Calculated properties

Formula  Space group  Method  Volumetric mass density [g/cm³]  E_coh [eV/atom]
Mg6B14O29PCl  F23  r2SCAN  2.99  6.30